DFT results

According to r2SCAN, tetragonal PdSc4Zn3 [P4/mmm] has an optical reflectivity R at 450 nm of 41 %, an optical reflectivity R at 550 nm of 45 %, an optical reflectivity R at 633 nm of 51 % and an optical reflectivity R at 650 nm of 52 %. At the r2SCAN level, PrAuSn [P63/mmc] shows an optical reflectivity R at 450 nm of 37 %, an optical reflectivity R at 550 nm of 47 %, an optical reflectivity R at 633 nm of 51 % and an optical reflectivity R at 650 nm of 53 %. According to r2SCAN, orthorhombic InLa5Y2 [Fmm2] has an optical reflectivity R at 450 nm of 63 %, an optical reflectivity R at 550 nm of 65 %, an optical reflectivity R at 633 nm of 65 % and an optical reflectivity R at 650 nm of 65 %. At the r2SCAN level, tetragonal InMgPd2 [P4/mmm] shows an optical reflectivity R at 450 nm of 38 %, an optical reflectivity R at 550 nm of 53 %, an optical reflectivity R at 633 nm of 70 % and an optical reflectivity R at 650 nm of 73 %. At the r2SCAN level, orthorhombic AgSiY2 [Amm2] shows an optical reflectivity R at 450 nm of 38 %, an optical reflectivity R at 550 nm of 48 %, an optical reflectivity R at 633 nm of 52 % and an optical reflectivity R at 650 nm of 53 %. At the r2SCAN level, tetragonal CoGa3Ru2 [P4/mmm] shows an optical reflectivity R at 450 nm of 42 %, an optical reflectivity R at 550 nm of 41 %, an optical reflectivity R at 633 nm of 46 % and an optical reflectivity R at 650 nm of 47 %. According to r2SCAN+rVV10, rhombohedral BaTe2Y [R3m] has an optical reflectivity R at 450 nm of 22 %, an optical reflectivity R at 550 nm of 15 %, an optical reflectivity R at 633 nm of 10 % and an optical reflectivity R at 650 nm of 9 %. According to r2SCAN, hexagonal HfY2Zn6 [P6/mmm] has an optical reflectivity R at 450 nm of 37 %, an optical reflectivity R at 550 nm of 50 %, an optical reflectivity R at 633 nm of 58 % and an optical reflectivity R at 650 nm of 59 %. According to r2SCAN, orthorhombic B4ScTa [Immm] has an optical reflectivity R at 450 nm of 49 %, an optical reflectivity R at 550 nm of 53 %, an optical reflectivity R at 633 nm of 56 % and an optical reflectivity R at 650 nm of 56 %. At the r2SCAN level, orthorhombic Au3Sr2Zn2 [Cmcm] shows an optical reflectivity R at 450 nm of 53 %, an optical reflectivity R at 550 nm of 62 %, an optical reflectivity R at 633 nm of 64 % and an optical reflectivity R at 650 nm of 65 %. According to r2SCAN, monoclinic Mo5V4W4 [C2/m] has an optical reflectivity R at 450 nm of 56 %, an optical reflectivity R at 550 nm of 57 %, an optical reflectivity R at 633 nm of 60 % and an optical reflectivity R at 650 nm of 60 %. According to r2SCAN+rVV10, rhombohedral ClHIPa [R3m] has an optical reflectivity R at 450 nm of 14 %, an optical reflectivity R at 550 nm of 11 %, an optical reflectivity R at 633 nm of 10 % and an optical reflectivity R at 650 nm of 10 %. According to r2SCAN+rVV10, tetragonal Ca2Sb4Sn [P-4m2] has an optical reflectivity R at 450 nm of 45 %, an optical reflectivity R at 550 nm of 37 %, an optical reflectivity R at 633 nm of 43 % and an optical reflectivity R at 650 nm of 46 %. At the r2SCAN level, tetragonal CoCuNSr2 [P4/mmm] shows an optical reflectivity R at 450 nm of 43 %, an optical reflectivity R at 550 nm of 43 %, an optical reflectivity R at 633 nm of 40 % and an optical reflectivity R at 650 nm of 40 %. According to r2SCAN, tetragonal CCaPdRh2 [P4/mmm] has an optical reflectivity R at 450 nm of 46 %, an optical reflectivity R at 550 nm of 54 %, an optical reflectivity R at 633 nm of 56 % and an optical reflectivity R at 650 nm of 57 %. According to r2SCAN, trigonal Al8CaLa3 [P3m1] has an optical reflectivity R at 450 nm of 64 %, an optical reflectivity R at 550 nm of 63 %, an optical reflectivity R at 633 nm of 62 % and an optical reflectivity R at 650 nm of 62 %. At the r2SCAN level, hexagonal LaSnZn [P63/mmc] shows an optical reflectivity R at 450 nm of 48 %, an optical reflectivity R at 550 nm of 51 %, an optical reflectivity R at 633 nm of 54 % and an optical reflectivity R at 650 nm of 54 %. According to r2SCAN, hexagonal In3IrPd2Y3 [P-62m] has an optical reflectivity R at 450 nm of 49 %, an optical reflectivity R at 550 nm of 45 %, an optical reflectivity R at 633 nm of 47 % and an optical reflectivity R at 650 nm of 48 %. At the r2SCAN level, cubic CdCu4Yb [F-43m] shows an optical reflectivity R at 450 nm of 56 %, an optical reflectivity R at 550 nm of 59 %, an optical reflectivity R at 633 nm of 57 % and an optical reflectivity R at 650 nm of 57 %. At the r2SCAN level, tetragonal Dy2PbPd2 [P4/mbm] shows an optical reflectivity R at 450 nm of 52 %, an optical reflectivity R at 550 nm of 49 %, an optical reflectivity R at 633 nm of 51 % and an optical reflectivity R at 650 nm of 51 %. At the r2SCAN level, cubic Ge6Rh7Sc4 [Im-3m] shows an optical reflectivity R at 450 nm of 52 %, an optical reflectivity R at 550 nm of 54 %, an optical reflectivity R at 633 nm of 56 % and an optical reflectivity R at 650 nm of 57 %. According to r2SCAN, tetragonal AlCu4GaTi2 [P4/mmm] has an optical reflectivity R at 450 nm of 36 %, an optical reflectivity R at 550 nm of 36 %, an optical reflectivity R at 633 nm of 44 % and an optical reflectivity R at 650 nm of 45 %. According to r2SCAN, orthorhombic Co2Si7Y3 [Cmmm] has an optical reflectivity R at 450 nm of 52 %, an optical reflectivity R at 550 nm of 56 %, an optical reflectivity R at 633 nm of 54 % and an optical reflectivity R at 650 nm of 53 %. At the r2SCAN level, tetragonal MgRu4Zr5 [P4/mmm] shows an optical reflectivity R at 450 nm of 47 %, an optical reflectivity R at 550 nm of 52 %, an optical reflectivity R at 633 nm of 56 % and an optical reflectivity R at 650 nm of 57 %. According to r2SCAN, orthorhombic In4PdPtSr2 [Amm2] has an optical reflectivity R at 450 nm of 53 %, an optical reflectivity R at 550 nm of 51 %, an optical reflectivity R at 633 nm of 52 % and an optical reflectivity R at 650 nm of 53 %. At the r2SCAN level, tetragonal Cr2Mo3V7 [I4/mmm] shows an optical reflectivity R at 450 nm of 57 %, an optical reflectivity R at 550 nm of 59 %, an optical reflectivity R at 633 nm of 58 % and an optical reflectivity R at 650 nm of 58 %. At the r2SCAN level, cubic Cr3Ge [Pm-3n] shows an optical reflectivity R at 450 nm of 55 %, an optical reflectivity R at 550 nm of 53 %, an optical reflectivity R at 633 nm of 56 % and an optical reflectivity R at 650 nm of 57 %. At the r2SCAN level, orthorhombic MgZn3 [Pmmn] shows an optical reflectivity R at 450 nm of 79 %, an optical reflectivity R at 550 nm of 79 %, an optical reflectivity R at 633 nm of 76 % and an optical reflectivity R at 650 nm of 75 %. According to r2SCAN, monoclinic Ba2Pd2Sr3 [C2/m] has an optical reflectivity R at 450 nm of 38 %, an optical reflectivity R at 550 nm of 53 %, an optical reflectivity R at 633 nm of 57 % and an optical reflectivity R at 650 nm of 57 %. According to r2SCAN+rVV10, monoclinic CoLa2 [C2/m] has an optical reflectivity R at 450 nm of 58 %, an optical reflectivity R at 550 nm of 59 %, an optical reflectivity R at 633 nm of 57 % and an optical reflectivity R at 650 nm of 57 %. At the r2SCAN level, WMoB2 [I41md] shows an optical reflectivity R at 450 nm of 56 %, an optical reflectivity R at 550 nm of 65 %, an optical reflectivity R at 633 nm of 62 % and an optical reflectivity R at 650 nm of 62 %. According to r2SCAN, Sr2LaAu6 [P6/mmm] has an optical reflectivity R at 450 nm of 36 %, an optical reflectivity R at 550 nm of 48 %, an optical reflectivity R at 633 nm of 45 % and an optical reflectivity R at 650 nm of 45 %.